When the point defect $\mathrm{Ni_{Si}}$ in titanium disilicide (Fddd) (cell axes in order of increasing length a, b, c) is calculated with r2SCAN + defect scattering theory (remark: not checked against measurements), the average residual resistivity per at.% over crystal directions, dilute limit is 26.1 μΩ cm per at.%, the a-axis residual resistivity per atomic percent in the dilute limit is 24.4 μΩ cm per at.%, the specific residual resistivity along the b axis (dilute limit) is 24.9 μΩ cm per at.% and the specific residual resistivity along the c axis (dilute limit) is 29.0 μΩ cm per at.%.

We ran rev-vdW-DF2 on surface decomposition of AlClF* to AlF* + Cl* on the Al termination of Al$_{3}$Ta(110) (remark: this method puts whole depositions too far uphill) and found that its surface reaction energy ΔE, each adsorbate in its own cell is 0.60 eV.

When an O atom (bonded to C; one of 5 alike) of intact adsorbed dicobalt hexacarbonyl tert-butylacetylene on bare amorphous InGaZnO4 (coverage 0.86 per nm²) is calculated with PBEsol ΔSCF on r2SCAN+rVV10 geometries (remark: not checked against measurements; one small patch, and a learned potential made the glass; less sure, as electrons probably drifted into a level that the hole pulls down), the core-level O 1s binding-energy shift (relative to O bonded to C in gaseous CCTBA) is -0.15 eV.

When polar o-ZrO$_{2}$ with 6.25% of the cations replaced by La and 1.56% of the O sites left vacant as compensation ((001) film, ε$_{xx}$ = ε$_{yy}$ = -2%, single SQS cell (Zr$_{30}$La$_{2}$O$_{63}$)) is calculated with DFT-LDA (remark: not checked against measurements), the unit-cell edge length a is 5.134 Å, the unit-cell dimension along the b axis is 4.941 Å and the c-axis lattice parameter is 5.153 Å.